## Σ11 (332)[1-10] symmetric tilt grain boundary in CsCl-type RuAl
r²SCAN results
min. Al-Al interatomic distance, d$_{min}$: 2.51 Å
minimum Al-Ru distance: 2.40 Å
min. Ru-Ru interatomic distance, d$_{min}$: 2.48 Å

## H2 adsorbed on Ir(111) precovered with 1.2 (MeCp) per nm², 1.61 nm² cell
RPBE//rev-vdW-DF2 results
remark: the same calculation in rev-vdW-DF2 missed its lab check on clean surfaces; the clean surface's cell may differ in width
change in adsorption energy relative to the clean surface (positive = weaker binding): -0.01 eV

## gallium dangling bond back-bonded to three nitrogen atoms near the interface of SiO$_{2}$ on polar Al$_{0.25}$Ga$_{0.75}$N faces, 0.6 Å into the Al0.25Ga0.75N from interface 1, the metal face, (0001), of Al0.25Ga0.75N against SiO2, total charge 0, reaction: among the atoms of Ga• + HF, a step that breaks O-H and forms O-H
RPBE + transition-state theory with a kT/h prefactor results
remark: one path at one site in one model; a more direct path may be much lower; more than one step, with one saddle converged; not checked against measurements
log10 of the ZPE-corrected reverse rate constant in s⁻¹ at 125 °C: 10.2
log10 of the ZPE-corrected reverse rate constant in s⁻¹ at 400 °C: 11.6

## Pd$_{5}$InP (P4/mmm), r²SCAN geometry
r²SCAN results
ballistic conductance per unit area across the (001) plane: 0.298 ×10¹⁵ S/m²
ballistic conductance per unit area across the (100) plane: 0.218 ×10¹⁵ S/m²
ballistic conductance per unit area across the (110) plane: 0.230 ×10¹⁵ S/m²
ballistic conductance per unit area across the (101) plane: 0.241 ×10¹⁵ S/m²
ballistic conductance per unit area across the (111) plane: 0.239 ×10¹⁵ S/m²

## extra Cu atom in phosphosilicate glass with one P to eight Si, charge q = +2, E$_{F}$ − E$_{VBM}$ = E$_{g}$/2, mean of the per-cell minimum-energy sites
r2SCAN+rVV10 on r2SCAN geometries results
remark: not checked against measurements; the glass is a bond-switching model
incorporation energy with respect to bulk Cu: 3.97 eV
E$_{sol}$ vs. isolated Cu atom: -0.16 eV

## gas-phase electron-impact dissociative ionization e + ZrCl$_{4}$(OH$_{2}$) → ZrCl$_{4}$⁺ + H$_{2}$O + 2e
PBE0-D3(BJ)//ωB97X-D3(BJ) results
remark: not checked against measurements
thermochemical threshold at 0 K: 11.70 eV

## Si(001) with a nitrided SiO$_{2}$ layer, Si dangling bond (backed by three Si, a model of the Pb1 centre) with added H near the interface, depth in Si = 0.6 Å, relative to interface 2
r²SCAN results
remark: one site in one model; shallow levels aren't counted; a lower structure may be missing
q for all E$_{F}$ within the Si band gap: 0.00 e

## pristine C54-TiSi$_{2}$(001), reaction MoCp2H2 → MoH2(C5H5)* + C5H5* (MoCp2H2 = bis(cyclopentadienyl)dihydridomolybdenum), surface cell area 1.57 nm²
optB88-vdW//r2SCAN+rVV10 results
remark: r2SCAN+rVV10 missed its lab check on barriers; a higher saddle may lie on the way; other bonds change too; the adsorbed molecule has a nearly broken bond; the slab has a lower form
E$_{TS}$ − E$_{IS}$, with the adsorbed state as initial state (IS): 0.92 eV

## zincblende indium arsenide, Mg at the In position (MgIn), defect charge of -1
HSE06 (partly with r2SCAN force constants) + T-matrix results
remark: not checked against measurements; the defect's scattering is probably a little low; a weak resonance can come from the cell's size; the change in the bonds probably reaches beyond the atoms calculated
phonon frequency at the scattering resonance: 2.5 THz

## CHCHCHCH_ads → CHCHCHC_ads + H_ads on silicon-terminated tetragonal MoSi$_{2}$(112)
rev-vdW-DF2 results
remark: this method missed its lab check
energy barrier for the surface reaction from the adsorbed initial state: 0.84 eV

## single Ru adatom on Si-substituted Cu(111) (Si in 1/4 of the top layer)
transition-state theory on r2SCAN+rVV10 results
remark: not checked against measurements; a lower route may have been missed; functionals disagree on its spin; the added element's arrangement is assumed
hopping rate per path in the easiest direction at 25 °C: 0.00026 s⁻¹
hopping rate per path in the easiest direction at 100 °C: 0.47 s⁻¹
hopping rate per path in the easiest direction at 250 °C: 2500 s⁻¹
hopping rate per path in the easiest direction at 400 °C: 280000 s⁻¹

## amorphous In-Ga-O with In:Ga = 1:2, O atom (bonded to 1 In and 2 Ga; 2.66 Å from the defect) at interstitial H (charge +1; as a hydroxyl; nearest metals Ga at 2.3 Å, In at 2.5 Å, In at 2.5 Å, Ga at 2.7 Å and Ga at 2.9 Å)
HSE06 on r2SCAN geometries results
remark: such values missed their lab check; a learned potential made the glass
C_Q(¹⁷O): 5.17 MHz

## α-Al2O3 (R-3c), interstitial Au
r²SCAN results
Q$_{Bader}$(Au), q = -1: -1.03 e

## wurtzite-structure AlN with 33.3% of its cation sites occupied by Lu, biaxially strained (-1%) (0001) film, single Al$_{32}$Lu$_{16}$N$_{48}$ SQS, coherent polarization reversal through the layered hexagonal phase
HSE06 on r2SCAN+rVV10 geometries results
remark: not checked against measurements
activation barrier for ferroelectric switching: 397.7 meV per formula unit

## reaction 4 CoAl(s) + Co(acac)3(g) → 2 Al2O3(s) + 5 Co(s) + 39/4 C(s) + 21/4 CH4(g), acac: acetylacetonate
RPBE//rev-vdW-DF2 results
remark: this method missed its lab check, putting depositions too far uphill
ΔE$_{elec}$ of reaction: -15.67 eV
Gibbs free energy change at 200 °C for gaseous reactants and products each at 1 bar: -17.89 eV
Gibbs free energy change at 300 °C for gaseous reactants and products each at 1 bar: -18.27 eV
Gibbs free energy change at 400 °C for gaseous reactants and products each at 1 bar: -18.62 eV

## amorphous 4:2:3 indium-gallium-zinc oxide, O atom (bonded to 3 In; 3.87 Å from the defect) at interstitial H (charge -1; as H on metal; nearest metals In at 1.7 Å, In at 2.4 Å, In at 3.1 Å, Zn at 3.3 Å and Zn at 3.6 Å)
LAK on r2SCAN geometries results
remark: such values missed their lab check; a learned potential made the glass; usually not the lowest form at this charge
C_Q(¹⁷O): 3.80 MHz